First-principles data

Task: estimate the r²SCAN result for Ir6 Nb1 Zr1 (P4/mmm, no. 123).
Answer: reflection dip wavelength λ_dip 730 nm and dip reflectance 50 %

Task: estimate the r²SCAN+rVV10 result for Ba2InBiP (P21/m).
Answer: reflection dip wavelength λ_dip 660 nm and dip reflectance 32 %